Formula	Space group	Method	Result
NiMn₂SnO₆ (nickel manganese tin oxide)	P1	r²SCAN+U	sizes of spin moments (with spin-orbit coupling, Ni) 1.69 μB; sizes of spin moments (with spin-orbit coupling, Mn) 3.39 μB; net spin moment (with spin-orbit coupling) 6.00 μB per formula unit
Li₂Cu₂NpTe₄ (lithium copper neptunium telluride)	C2/m	r²SCAN+rVV10	sizes of spin moments (with spin-orbit coupling, Np) 3.38 μB; net spin moment (with spin-orbit coupling) 3.18 μB per formula unit
K₂SrPaTe₄ (potassium strontium protactinium telluride)	P2/m	r²SCAN+rVV10	sizes of spin moments (with spin-orbit coupling, Pa) 0.89 μB; net spin moment (with spin-orbit coupling) 0.93 μB per formula unit
Cr5 Se2 Te6	C2/m	DFT (r2SCAN)	sizes of spin moments (with spin-orbit coupling, Te) 0.20 μB; sizes of spin moments (with spin-orbit coupling, Se) 0.15 μB; net spin moment (with spin-orbit coupling) 14.73 μB per formula unit
BaCaEuSb₂ (barium calcium europium antimonide)	Cmc2₁	r²SCAN+rVV10	sizes of spin moments (with spin-orbit coupling, Eu) 6.89 μB; net spin moment (with spin-orbit coupling) 6.98 μB per formula unit
Y₃Fe₂Sn₄ intermetallic	P-1	DFT (r2SCAN)	sizes of spin moments (with spin-orbit coupling, Fe) 2.72 μB
La1 Li2 Np1 O2 Te2	P4mm	DFT (r2SCAN)	sizes of spin moments (with spin-orbit coupling, Np) 3.23 μB
Na3Pu2SbSe6	C2/m	r²SCAN+rVV10	sizes of spin moments (with spin-orbit coupling, Pu) 4.64 μB; net spin moment (with spin-orbit coupling) 9.70 μB per formula unit
CoIrCl6	P1	r²SCAN+U+rVV10	sizes of spin moments (with spin-orbit coupling, Co) 2.63 μB; sizes of spin moments (with spin-orbit coupling, Ir) 0.35 μB; net spin moment (with spin-orbit coupling) 2.26 μB per formula unit
Np(OH)2Cl	P21/m	DFT (r2SCAN)	sizes of spin moments (with spin-orbit coupling, Np) 3.35 μB
Ce₂Ac₃UN₆ (cerium actinium uranium nitride)	C2/m	DFT (r2SCAN)	sizes of spin moments (with spin-orbit coupling, Ce) 0.60 μB; sizes of spin moments (with spin-orbit coupling, U) 0.67 μB
CoIr₅ intermetallic	Cmmm	DFT (r2SCAN)	sizes of spin moments (with spin-orbit coupling, Co) 2.01 μB
Fe₂TaGe (iron tantalum germanide)	Fm-3m	DFT (r2SCAN)	sizes of spin moments (with spin-orbit coupling, Fe) 1.59 μB
NiPuBr6	C2/m	r²SCAN+U+rVV10	sizes of spin moments (with spin-orbit coupling, Ni) 1.63 μB; sizes of spin moments (with spin-orbit coupling, Pu) 3.87 μB
LiPu(HF2)2F2	P21/c	DFT (r2SCAN)	sizes of spin moments (with spin-orbit coupling, Pu) 4.26 μB; net spin moment (with spin-orbit coupling) 4.86 μB per formula unit
V₂PtGe (vanadium platinum germanide)	P4/mmm	DFT (r2SCAN)	sizes of spin moments (with spin-orbit coupling, V) 1.48 μB
RbHgUCl6	P-31c	r²SCAN+rVV10	sizes of spin moments (with spin-orbit coupling, U) 1.03 μB
Rb₃UNp₂Se₆ (rubidium uranium neptunium selenide)	C2/m	r²SCAN+rVV10	sizes of spin moments (with spin-orbit coupling, U) 2.50 μB; sizes of spin moments (with spin-orbit coupling, Np) 3.62 μB; net spin moment (with spin-orbit coupling) 10.63 μB per formula unit
FeTa₄S₈ (iron tantalum sulfide)	P6₃/mmc	DFT (r2SCAN)	sizes of spin moments (with spin-orbit coupling, Fe) 3.20 μB; net spin moment (with spin-orbit coupling) 3.24 μB per formula unit
Sr₆FeIr₂O₁₂ (strontium iron iridium oxide)	C2/m	r²SCAN+U	sizes of spin moments (with spin-orbit coupling, Fe) 3.92 μB; sizes of spin moments (with spin-orbit coupling, Ir) 0.61 μB; net spin moment (with spin-orbit coupling) 7.56 μB per formula unit
RbAgCrTe₃ (rubidium silver chromium telluride)	P2₁/m	r²SCAN+rVV10	sizes of spin moments (with spin-orbit coupling, Cr) 3.11 μB; sizes of spin moments (with spin-orbit coupling, Te) 0.13 μB; net spin moment (with spin-orbit coupling) 2.70 μB per formula unit
Ni₆GaSn intermetallic	P-6m2	DFT (r2SCAN)	sizes of spin moments (with spin-orbit coupling, Ni) 0.22 μB
Tl₂Ag₂NpSe₄ (thallium silver neptunium selenide)	C2/m	r²SCAN+rVV10	sizes of spin moments (with spin-orbit coupling, Np) 2.94 μB
TlCuNpBr₆ (thallium copper neptunium bromide)	P-31c	r²SCAN+U+rVV10	sizes of spin moments (with spin-orbit coupling, Np) 2.84 μB; net spin moment (with spin-orbit coupling) 2.88 μB per formula unit